Calculated properties

crystal; case; theory; remark; result
the reaction chain-C6* → CCCCC* + C* on Ru(10-15); chain-C6: a chain of bare carbon atoms; harmonic transition-state theory on RPBE//rev-vdW-DF2; -; "log10 of the forward rate constant in s⁻¹ at 200 °C 1.0; log10 of the forward rate constant in s⁻¹ at 300 °C 3.1; log10 of the forward rate constant in s⁻¹ at 400 °C 4.6; log10 of the reverse rate coefficient in s⁻¹ per surface site at 300 °C, for unit coverages of the reacting species 2.1"
*MoOF → *MoF + *O on Mo(110) predosed with nitrogen to 7.1 atoms nm⁻²; slab area 1.12 × 10⁻¹⁴ cm² per cell; harmonic transition-state theory on rev-vdW-DF2; "this method missed its lab check on clean surfaces' barriers; the layer rearranges into a higher form than its reference, and a lower one may exist; the barrier may be too high, as the path starts above the reactants' lowest state; the saddle has no imaginary mode on a rigid slab"; "log10 of the forward rate constant in s⁻¹ at 200 °C 8.5; log10 of the forward rate constant in s⁻¹ at 300 °C 9.2; log10 of the forward rate constant in s⁻¹ at 400 °C 9.6; log10 of the reverse rate coefficient in s⁻¹ per surface site at 300 °C, for unit coverages of the reacting species 4.1"
RhHCl2* → RhCl2* + H* on Rh(111); -; harmonic transition-state theory on r²SCAN+rVV10//rev-vdW-DF2; "the same calculation in rev-vdW-DF2 missed its lab check on barriers; the slab's lower magnetic state isn't used"; "log10 of the forward rate constant in s⁻¹ at 200 °C 12.9; log10 of the forward rate constant in s⁻¹ at 300 °C 13.0; log10 of the forward rate constant in s⁻¹ at 400 °C 13.0; log10 of the reverse rate coefficient in s⁻¹ per surface site at 300 °C, for unit coverages of the reacting species 12.0"
the reaction NH* + O* → OH* + N* on Ir(111); -; harmonic transition-state theory on rev-vdW-DF2; this method missed its lab check on barriers; "200 °C forward rate constant per site at unit coverages, log10(k/s⁻¹) -2.1; 300 °C forward rate constant per site at unit coverages, log10(k/s⁻¹) 0.6; 400 °C forward rate constant per site at unit coverages, log10(k/s⁻¹) 2.5; log10 of the reverse rate coefficient in s⁻¹ per surface site at 300 °C, for unit coverages of the reacting species 4.2"
dissociation of adsorbed SiH2F into adsorbed SiHF and adsorbed H on the Si-terminated (021) surface of C49-TiSi2 (indexed with a < c < b); -; harmonic transition-state theory on r²SCAN+rVV10//rev-vdW-DF2; "the same calculation in rev-vdW-DF2 missed its lab check on barriers; the surface itself rearranges"; "log10 of the forward rate constant in s⁻¹ at 200 °C 8.5; log10 of the forward rate constant in s⁻¹ at 300 °C 9.2; log10 of the forward rate constant in s⁻¹ at 400 °C 9.7; log10 of the reverse rate coefficient in s⁻¹ per surface site at 300 °C, for unit coverages of the reacting species 6.7"